Calculated properties

Calculations on trigonal ScInPbCl₆ (P312, #149) (uniaxial strain ε = +1.5% along [0001]) with HSE06+BSE yield a lowest direct exciton binding energy of 0.808 eV, an excitation energy of the lowest-lying bright excitonic state of 3.646 eV and a refractive index at 589 nm including excitonic effects of 2.188.
With HSEsol, we obtain for triclinic C₁₈H₁₄O₂S₂ (P-1, #2) (under 4 GPa) a theoretical energy band gap of 0.97 eV.
With r2SCAN meta-GGA, we obtain for rhombohedral Sr₃Sb₂O₈ (R-3m, #166) (-2% equibiaxial strain in (0001)) (remark: doubtful) a directional harmonic mean hole mass ⟨1/mh*⟩⁻¹ of 2.120 mₑ.
With DFT-LDA, we obtain for trigonal In₂AlAs₂Sb (P-3m1, #164) (remark: doubtful: it includes the strain energy of another functional's geometry) a heat of formation of -0.09 eV atom⁻¹.
With SCAN, we obtain for tetragonal NaAlSiSe₄ (I-4, #82) a directional harmonic mean hole mass ⟨1/mh*⟩⁻¹ of 1.237 mₑ.
With HSE06 hybrid DFT, we obtain for orthorhombic Ni₃Ag₃Ga₂ (Pmmm, #47) (in the Ni₃Cu₃Ga₂ lattice) a compression modulus of 307 GPa.
With DFT-LDA, we obtain for rhombohedral NbSnPtTe₆ (R3, #146) (+2% equibiaxial strain in (0001)) a density of states within about 0.2 eV of the Fermi energy of 0.463 states/eV per atom.
Calculations on orthorhombic FePdB₂ (Imma, #74) (FM state) with r2SCAN meta-GGA yield a density of states within about 0.4 eV of the Fermi energy of 0.424 states/eV per atom, a degree of spin polarisation around EF of -38.67 % and a highest spin moment of any atom of 1.285 μ_B.
Calculations on rhombohedral Y₃Ni₃Zn₂N₂ (R-3m, #166) with PET-OMat-S (machine-learned potential) yield a mean atomic volume of 15.9 A^3/atom.
Calculations on rhombohedral Nb₂CuAl₃ (R-3m, #166) with GGA-PBEsol yield a C44 of 118.0 GPa, a Voigt-Reuss-Hill Poisson ratio ν_VRH of 0.201, a longitudinal sound velocity vl (polycrystalline) of 7.237 km s⁻¹, a transverse sound velocity vt of the polycrystalline aggregate of 4.427 km s⁻¹ and a Debye temperature derived from elastic moduli of 591.6 K.
With DFT-LDA, we obtain for cubic TiTa₃ (Fm-3m, #225) a density of states within about 0.2 eV of the Fermi energy of 1.646 states/eV per atom and an average Fermi velocity of 4.433 10⁵ m/s.
With rMGGAC, we obtain for tetragonal KNaMnH₆ (P4₂/mmc, #131) a highest spin moment of any atom of 3.151 μ_B.
With TM, we obtain for SrSnZr2O6 (R3) (at 4 GPa) a me* of 0.75 mₑ.
With HSE06 hybrid DFT, we obtain for rhombohedral Mg₃Cu₂In₂ (R-3m, #166) a theoretical energy band gap of 0.00 eV.
With DFT-LDA, we obtain for Pt2NiAgCu8 (P2/m) (remark: doubtful: it includes the strain energy of another functional's geometry) a heat of formation of -0.03 eV atom⁻¹.
Calculations on rhombohedral Ga₃Al₂N₄P (R3m, #160) (uniaxial strain ε = +2.4% along [0001]) with PET-OMAD-S (machine-learned potential) yield an E(ε) − E(0) of 6.297 meV atom⁻¹ and an axial stress under uniaxial loading (tensile positive) of 6.702 GPa.
With GGA-PBEsol, we obtain for orthorhombic Mg₃CoO₄ (Cmmm, #65) a mean atomic volume of 9.3 A^3/atom.
Calculations on tetragonal ordered LaBi₂O₄Br₀.₅Cl₀.₅ (I4/mmm, #139) with MACE-MPA-0 (machine-learned potential) yield a lowest zone-centre optic mode frequency (negative when imaginary) of 25.31 cm-1.
With GGA-PBEsol, we obtain for tetragonal SrNiGa₆ (P4/mmm, #123) (remark: without LO-TO splitting) a top zone-centre optical mode of 249 cm-1.
Calculations on orthorhombic MnFe₂Ga₃ (Cmmm, #65) with TM yield a theoretical energy band gap of 0.00 eV.
With r2SCAN meta-GGA, we obtain for rhombohedral PbSc₂ZrO₆ (R32, #155) a crystallographic density Dx of 6.269 g/cm^3, a mean nearest-neighbour distance of 2.053 angstrom, an a of 5.658 angstrom, a lattice parameter c of 13.88 angstrom and an average nearest-neighbor distance at the 6-coordinate Sc site of 2.106 angstrom.
Calculations on rhombohedral Hf₂GaC (R3m, #160) with HSE06 hybrid DFT yield a theoretical energy band gap of 0.00 eV.
With MACE-MPA-0 (machine-learned potential), we obtain for tetragonal CaZnSe₂ (I-42d, #122) (remark: doubtful: it relaxed to a cell whose proportions differ from the given one's by over 8%) a lowest zone-centre optic mode frequency (negative when imaginary) of 69.16 cm-1.
With SevenNet-l3i5+D3(BJ) (machine-learned potential), we obtain for tetragonal Rb₅RhSO₂ (P4/mmm, #123) a mean atomic volume of 31.3 A^3/atom.